formula; symmetry; method; formation energy [eV/atom]
BiAuRb2Cs3Sb; #160; HSE06 hybrid DFT; -0.49
Co4Mn4SiGe3; #6; DFT (PBEsol); -0.28